dehydrated a-SiO₂ (strained, exposed Si sites, 1.4 free OH nm⁻²), C atom (bonded to N and 2 C; C-N 1.37 Å, C-C 1.39 to 1.40 Å) of intact adsorbed benzotriazole, coverage 0.69 per nm² | HSE06 ΔSCF on r2SCAN+rVV10 geometries (remark: not checked against measurements; one small patch, and a learned potential made the glass; the surface is metastable, as it has a lower form) | core-level C 1s binding-energy shift (relative to C bonded to N and 2 C in gaseous benzotriazole, 1.36, 1.39 and 1.41 Å from its heavy neighbours) 1.37 eV
single Li adatom on a defect-free, free-standing h-BN monolayer | r2SCAN+rVV10 (remark: this method missed its lab check) | −ΔE_ads at the most stable site, relative to the free atom 0.14 eV | E_TS (through-sheet penetration, free atom = 0) 6.56 eV | relative energy of the deepest site (zero: Li atom in its bulk) 1.48 eV | relative energy of the pass-through transition state (zero: Li atom in its bulk) 8.18 eV
InGaZnO₄ in a low-density amorphous state at 4.75 g/cm³, In atom (bonded to 4 O; 3.45 Å from the defect) at interstitial H (charge +1; as a hydroxyl; nearest metals Zn at 2.4 Å, Zn at 2.4 Å, Ga at 2.7 Å, In at 2.9 Å and Zn at 3.4 Å) | HSE06 on r2SCAN geometries (remark: such values missed their lab check, which had only other elements; a learned potential made the glass) | indium-115 quadrupolar coupling C_Q 165 MHz
Pb substituting for B in free-standing single-layer h-BN | dielectric-dependent range-separated hybrid r2SCAN (remark: the conduction band edge is a weakly bound state; such values missed their lab check) | (0/+) CTL below the CBM 6.56 eV | (-/0) CTL below the CBM 4.42 eV
product complex of the gas-phase protolysis Rh(Me-amd)(CO)2 + CH3OH → Rh(CH3O)(CO)2 + HMe-amd, singlet; HMe-amd: N,N'-dimethylacetamidine, Me-amd: N,N'-dimethylacetamidinate | ωB97X-D3(BJ) | r_H–N (bond formed during the reaction) 1.04 angstrom | Mayer bond order of the new H–N bond made by the reaction 0.88
Zr adatom on free-standing 1H-MoS₂ monolayer with a MoS_6 vacancy, one Mo removed with all six nearest S, at the transition state for passing through | r2SCAN+rVV10 (remark: the saddle is unconfirmed) | atom-to-midplane distance of the sheet 0.17 angstrom | Q_B(Zr) 1.18 e | Hirshfeld magnetic moment of Zr 0.15 μ_B | total magnetisation 2 μ_B | shortest Zr–Mo distance d_min 2.99 angstrom | deformation energy of the sheet 0.26 eV
isolated neutral F–V atom pair, lowest electronic state found, classical scattering by the repulsive part of the potential, by centre-of-mass energy | scalar-relativistic PBE0 (remark: not checked against measurements) | σ_MT(E = 100 eV) 2.15 Å² | σ_MT(E = 300 eV) 1.24 Å² | σ_MT(E = 1000 eV) 0.616 Å² | σ_MT(E = 3000 eV) 0.260 Å²
hydroxylated m-ZrO₂(1̄11) at a bridging OH coverage of 4.5 nm⁻², surface O atom (bonded to H and Zr; accepting an H bond from N; 0.4 Å above the adsorbate-free surface's top heavy atom) beside intact adsorbed SiMe3(NHSiMe3), coverage 0.75 per nm² | r2SCAN+rVV10 (remark: a bond of the surface opens) | interatomic distance between bonded O and H atoms 0.96 angstrom | interatomic distance between bonded O and Zr atoms 2.07 angstrom | H-bond distance as acceptor, measured to the H on the donor N 1.91 angstrom
amorphous ternary oxide containing gallium and zinc in a mole ratio of 1 to 5, Zn atom (neighbours O at 1.93, 1.97 and 2.03 Å; nearest metal Zn at 2.80 Å; 1.5 Å from the defect) with the most spin in its sphere at an O vacancy (charge +1; the missing O was bonded to 4 Zn; nearest metals Zn at 1.5 Å, Zn at 2.0 Å, Zn at 2.0 Å, Zn at 2.9 Å and Zn at 3.5 Å) | HSE06 on r2SCAN geometries (remark: a learned potential made the glass; this form is never the stable one in HSE06) | s contribution to the local spin moment in the PAW sphere 0.036 electrons | p component of the local spin magnetization in the PAW sphere 0.046 electrons | l = 2 spin population in the atom's PAW augmentation sphere 0.012 electrons
Cl interstitial in amorphous In-Ga-Zn-O (In:Ga:Zn = 4:2:3), Fermi level at the conduction band minimum, against ½Cl2 | HSE06 (relaxed in HSE06) (remark: a learned potential made the glass; not checked against measurements) | formation energy spread (1σ) over sites at charge -1 0.48 eV
cubic scandium trialuminide (Al₃Sc) [#221], Mg substituting for Al | PBEsol + defect scattering theory (remark: not checked against measurements) | Δρ_0/c in the dilute limit 1.80 μΩ cm per at.%
doubly H-occupied O vacancy in amorphous indium gallium oxide (In/Ga = 1/1), mean over sites, Fermi level at the conduction band minimum, against ½O2 and ½H2 | hybrid DFT (HSE06) (remark: a learned potential made the glass; not checked against measurements) | energy required to form the defect in charge state +2 3.05 eV | energy required to form the defect in charge state 0 3.99 eV
the gas-phase oxidative addition MoCp2 + HI → MoHCp2I | ωB97X-D3(BJ) | ΔS_rxn at 298 K and 1 bar -173.3 J/(mol K) | ΣZPE(products) − ΣZPE(reactants) 21.1 kJ/mol
tetragonal moly disilicide (MoSi₂) [#139], slip by [100] on (013), between atomic planes 2.00 Å apart | RPBE on r2SCAN geometries (remark: not checked against measurements) | unstable stacking-fault energy, relaxed only along the normal 2780 mJ/m²
gaseous ZnH(NHtBu), name: (tert-butylamido)hydridozinc | binary-encounter-Bethe (BEB) theory on Hartree-Fock orbitals with an ωB97M-V threshold (remark: not checked against measurements) | total electron ionization cross section at 10 eV 0.348 Å² | total electron ionization cross section at 12 eV 0.757 Å² | total electron ionization cross section at 15 eV 2.14 Å² | total electron ionization cross section at 20 eV 5.53 Å² | total electron ionization cross section at 30 eV 10.6 Å² | total electron ionization cross section at 50 eV 15.0 Å²
monoclinic AuAl [#11], native Al interstitial, cell with β = 92° | DFT (r2SCAN) (remark: this method missed its lab check on diffusion in compounds; a lower path may exist) | energy barrier for defect migration across (100) 0.54 eV | diffusion activation energy Q (formation plus migration) across (100), stoichiometric, 300 °C 2.50 eV | E_m along b 0.10 eV | activation energy for diffusion along b (formation + migration), stoichiometric crystal at 300 °C 2.06 eV | energy barrier for defect migration across (001) 0.75 eV | diffusion activation energy Q (formation plus migration) across (001), stoichiometric, 300 °C 2.71 eV
gas-phase reaction ZrF(OH)3 → ZrF(OH)2 + OH | PBE0-D3(BJ) | reactant Zr-O distance to the leaving group 1.921 angstrom | total Mayer-Wiberg bond order to the leaving ligand 1.00 | relaxed force constant of the dissociating bond 313 N/m | net Bader charge on the leaving group in the reactant -0.67 e | electronic bond dissociation energy without fragment relaxation 548 kJ/mol
amorphous ternary oxide containing indium and zinc in a mole ratio of 1 to 5, In atom (with a share of the trapped electrons; neighbours O at 2.13, 2.14, 2.14 and 2.21 Å; nearest metal Zn at 2.66 Å; 2.18 Å from the defect) at an O vacancy (charge 0; the missing O was bonded to 1 In and 3 Zn; nearest metals Zn at 1.6 Å, Zn at 1.7 Å, In at 2.2 Å, Zn at 2.6 Å and Zn at 3.1 Å) | LAK ΔSCF on r2SCAN geometries (remark: not checked against measurements; a learned potential made the glass) | ΔBE(In 3d) relative to the In mean in the defect-free film -0.32 eV
(Mg, Hf)-codoped w-AlN with Mg on 16.7% and Hf on 16.7% of cation sites, stress-free, one quasi-random Al32Mg8Hf8N48 cell | r2SCAN+rVV10 | mean Born effective charge of Al, ⊥ c 2.61 e | average Born effective charge of Al, ∥ c 2.74 e | mean Born effective charge of Mg, ⊥ c 1.84 e | average Born effective charge of Mg, ∥ c 2.02 e | mean Born effective charge of Hf, ⊥ c 3.54 e | average Born effective charge of Hf, ∥ c 4.00 e
(Ca, Zr)-codoped w-AlN with Ca on 25% and Zr on 25% of cation sites, stress-free, one quasi-random Al24Ca12Zr12N48 cell, uniform polarization reversal through the layered hexagonal structure | DFT-PBEsol (remark: not checked against measurements) | switching barrier E_b 73.5 meV per formula unit | total energy change on polarization reversal with the dopant configuration frozen -8.5 meV per formula unit | switched charge density along c divided by two (P_s) 89.6 μC/cm²
disordered RuO2 layer on Ru(0001), with 3.8 OH per nm² (a model of ruthenium's native oxide), reaction O-H* + MoF6 → O-MoF5* + HF, 1.57 nm² cell, gas at 10 Pa | transition-state theory on optB88-vdW//r2SCAN+rVV10 (remark: r2SCAN+rVV10 missed its lab check on sticking probabilities; a higher saddle may lie on the way; a structure isn't fully relaxed; its electronic state is in doubt; one patch of a glass that a learned potential made; the reference surface relaxed to a lower form) | lg(r_net / s⁻¹) per site, competing pathways excluded, T = 150 °C 4.2 | lg(r_net / s⁻¹) per site, competing pathways excluded, T = 250 °C 4.2 | lg(r_net / s⁻¹) per site, competing pathways excluded, T = 350 °C 4.2 | lg(r_net / s⁻¹) per site, competing pathways excluded, T = 450 °C 4.1
near-interface oxygen vacancy in a-Al₂O₃/a-InGa₃Zn₂O₈, 0.4 Å into the amorphous Al2O3 from interface 2, total charge +1, reaction: H in the O vacancy → the vacancy + H on a nearby anion | r2SCAN + harmonic transition-state theory (remark: one path at one site in one model; only H's modes are counted; no tunnelling; not checked against measurements) | deuterium kinetic isotope effect (k_H/k_D) on the forward rate constant at 125 °C 2.1 | deuterium kinetic isotope effect (k_H/k_D) on the forward rate constant at 400 °C 1.7
B adlayer on the Ir(211) surface, 1.09 nm² cell | r2SCAN+rVV10//rev-vdW-DF2 (remark: the surface itself rearranges; lies above a mixture of thinner and denser layers in rev-vdW-DF2) | E_f per adsorbate at 14.6 nm⁻² (average, referenced to BH₃(g) and H₂(g)) -1.46 eV | E_f per adsorbate at 16.4 nm⁻² (average, referenced to BH₃(g) and H₂(g)) -1.44 eV | E_f per adsorbate at 21.9 nm⁻² (average, referenced to BH₃(g) and H₂(g)) -1.31 eV
isolated neutral Ne–Ge atom pair, lowest electronic state found, relative to the separate atoms | scalar-relativistic PBE0 (remark: not checked against measurements) | interatomic potential at 1.6 Å 3.365 eV | interatomic potential at 1.8 Å 1.539 eV | interatomic potential at 2 Å 0.704 eV | interatomic potential at 2.2 Å 0.311 eV | interatomic potential at 2.4 Å 0.127 eV | interatomic potential at 2.6 Å 0.045 eV